DFT results

Si2GeSn (P-6m2), -1.2% biaxial strain in the (0001) plane by LDA => N(E) within ~0.2 eV of E_F 0.141 states/eV per atom, E(ε) − E(0) 3.421 meV/atom, average in-plane stress (tensile positive) -1.990 GPa
Y2O3 (P42/mcm) by r²SCAN => lattice parameter a 5.346 Å, lattice constant c 5.582 Å, crystallographic density D_x 4.701 g cm⁻³, mean distance to the closest neighbouring atom 2.240 Å, minimum nearest-neighbour distance for Y 2.158 Å [measured: Y2O3 (Ia-3): density 5.01 g/cm³ (298 K)]
cotunnite (PbCl2) (Pnma), +3.6% biaxial strain in the (010) plane by HSE06@PBE (remark: doubtful: the k-points may have missed a band edge, or a crossing of bands) => theoretical electronic band gap 4.8 eV [measured: unstrained PbCl2 (orthorhombic, Pnma): band gap 4.88 eV (298 K)]
VPt3SSe7 (P3m1) by PBE => net magnetic moment μ 0.1 μB per atom
TiTaCSi (R3m) by PET-OMat-S (machine-learned potential) => cell volume per atom 14 Å³/atom
TiNbSi4 (I4/mmm) by PBE => cell volume per atom 17 Å³/atom
TaZrN2 (P-6) by LAK (remark: doubtful: it includes the strain energy of another functional's geometry) => E_f -1.4 eV/atom
Ti3Al (P63/mmc) by PET-OMAD-S (machine-learned potential) => E_f -0.3 eV/atom [measured: formation enthalpy -101.2 kJ/mol (from fcc Al and alpha-Ti)]
InGaSe2 (R3m), -2.4% biaxial strain in the (0001) plane by PBEsol+D3(BJ) => cell volume per atom 24 Å³/atom
Cd2Zn5STe6 (R3m) by SevenNet-0+D3(BJ) (machine-learned potential) => E_f -0.4 eV/atom
Ge3C (P3m1) by WC (remark: doubtful: it includes the strain energy of another functional's geometry) => E_f 0.5 eV/atom
HfZr4CN4 (R3m), +3% biaxial strain in the (0001) plane, other dimensions held by PBE => N(E) within ~0.2 eV of E_F 0.325 states/eV per atom, E(ε) − E(0) 36.85 meV/atom, average in-plane stress (tensile positive) 15.26 GPa